According to PBEsol, intermetallic Sc<sub>3</sub>Cu<sub>4</sub> (space group I4/mmm) (remark: without LO-TO splitting) has a highest optical phonon frequency at Γ of 258 1/cm.

According to PBEsol, barium calcium technetium oxide (Ba<sub>2</sub>CaTcO<sub>6</sub>) (space group I4/m) (remark: without LO-TO splitting) has a highest optical phonon frequency at Γ of 782 1/cm.

At the PBEsol level, hafnium tin molybdenum oxide (HfSnMo<sub>2</sub>O<sub>10</sub>) (space group P-1) (remark: without LO-TO splitting) shows a highest optical phonon frequency at Γ of 968 1/cm.

At the PBEsol level, barium osmium nitride (Ba<sub>2</sub>OsN<sub>2</sub>) (space group I4/mmm) (remark: without LO-TO splitting) shows a highest optical phonon frequency at Γ of 907 1/cm.

According to HISS, NaIrS2 (space group P-3m1) (remark: without LO-TO splitting) has a highest optical phonon frequency at Γ of 358 1/cm.

At the PET-OMat-S (machine-learned potential) level, intermetallic IrSn<sub>8</sub> (space group P-62m) (remark: without LO-TO splitting) shows a highest optical phonon frequency at Γ of 144 1/cm.

At the SevenNet-0 (machine-learned potential) level, Na2Mo2O7 (space group P-1) (remark: without LO-TO splitting) shows a highest optical phonon frequency at Γ of 935 1/cm.

According to PET-OMat-S (machine-learned potential), Hf3TiAu6 (space group Amm2) (remark: without LO-TO splitting) has a highest optical phonon frequency at Γ of 177 1/cm.

According to HSE06, Pt2PbGa2 (space group P63/mmc) (remark: without LO-TO splitting) has a highest optical phonon frequency at Γ of 193 1/cm.

At the r2SCAN level, intermetallic V<sub>5</sub>MnFe<sub>4</sub> (space group P4/mmm) (remark: doubtful; without LO-TO splitting) shows a highest optical phonon frequency at Γ of 296 1/cm.

According to r2SCAN+D3(BJ), C<sub>14</sub>H<sub>10</sub>N<sub>2</sub> (space group P2<sub>1</sub>/c) (remark: without LO-TO splitting) has a highest optical phonon frequency at Γ of 3574 1/cm.

According to PBEsol+D3, As<sub>2</sub>Ga<sub>3</sub>P (space group I-4m2) (remark: without LO-TO splitting) has a highest optical phonon frequency at Γ of 356 1/cm.